First-principles data

At the r²SCAN+rVV10, from the optical spectrum level, Lu2NCl2 [P-3m1] shows an intraband plasma frequency of 3.71 eV. According to r²SCAN, from the optical spectrum, KSrHg₂ [No. 225] has an intraband plasma frequency of 5.39 eV. At the PBEsol, from the optical spectrum level, ZrPtP [No. 62] (wavelength: 633, thickness: 10) shows an intraband plasma frequency of 2.90 eV. According to PBEsol, from the optical spectrum, BaPt₂Al₂ [No. 139] (wavelength: 633, thickness: 10) has an intraband plasma frequency of 5.21 eV. According to r²SCAN, from the optical spectrum, Li2Tl2In [I4/mmm] has an intraband plasma frequency of 6.47 eV. According to r²SCAN, from the optical spectrum, Zr₄P₄S [No. 87] has an intraband plasma frequency of 4.18 eV. At the r²SCAN, from the optical spectrum level, YPt₂In [No. 225] shows an intraband plasma frequency of 6.67 eV. According to r²SCAN, from the optical spectrum, Ca₂Mg₃Zn [No. 194] has an intraband plasma frequency of 4.06 eV.